## IrCuZn2 (I4/mmm)
r2SCAN meta-GGA results
real relative permittivity (n² − k²) at 633 nm: -10
imaginary dielectric function ε$_{2}$(633 nm): 20

## Ti$_{3}$Rh$_{4}$Cu (No. 166)
r2SCAN meta-GGA results
real relative permittivity (n² − k²) at 633 nm: 14
imaginary dielectric function ε$_{2}$(633 nm): 21

## CuAuSn$_{2}$Se$_{4}$ (No. 42)
r2SCAN+rVV10 results
real relative permittivity (n² − k²) at 633 nm: 8.9
imaginary dielectric function ε$_{2}$(633 nm): 5.0

## Y$_{6}$Zn$_{23}$C (No. 225)
r2SCAN meta-GGA results
real relative permittivity (n² − k²) at 633 nm: -1.1
imaginary dielectric function ε$_{2}$(633 nm): 25

## ZrRh$_{4}$Zn$_{2}$Sn (No. 123)
r2SCAN meta-GGA results
real relative permittivity (n² − k²) at 633 nm: 14
imaginary dielectric function ε$_{2}$(633 nm): 23

## La$_{5}$RuIn$_{2}$ (No. 55)
r2SCAN meta-GGA results
real relative permittivity (n² − k²) at 633 nm: -0.12
imaginary dielectric function ε$_{2}$(633 nm): 20

## Mg$_{3}$Au$_{4}$In$_{4}$ (No. 71)
r2SCAN meta-GGA results
real relative permittivity (n² − k²) at 633 nm: -27
imaginary dielectric function ε$_{2}$(633 nm): 16

## Ni$_{2}$SnSe$_{3}$ (No. 166)
r2SCAN+rVV10 results
real relative permittivity (n² − k²) at 633 nm: -3.8
imaginary dielectric function ε$_{2}$(633 nm): 24

## Ti$_{2}$Ru$_{5}$B$_{4}$ (No. 55)
r2SCAN meta-GGA results
real relative permittivity (n² − k²) at 633 nm: 18
imaginary dielectric function ε$_{2}$(633 nm): 23

## Pd$_{2}$ZnAl$_{4}$ (No. 123)
r2SCAN meta-GGA results
real relative permittivity (n² − k²) at 633 nm: 0.94
imaginary dielectric function ε$_{2}$(633 nm): 16

## Sc$_{3}$Co$_{2}$Ru (No. 123)
r2SCAN meta-GGA results
real relative permittivity (n² − k²) at 633 nm: 5.4
imaginary dielectric function ε$_{2}$(633 nm): 15

## TaCoGa5 (P4/mmm)
r2SCAN meta-GGA results
real relative permittivity (n² − k²) at 633 nm: 3.5
imaginary dielectric function ε$_{2}$(633 nm): 21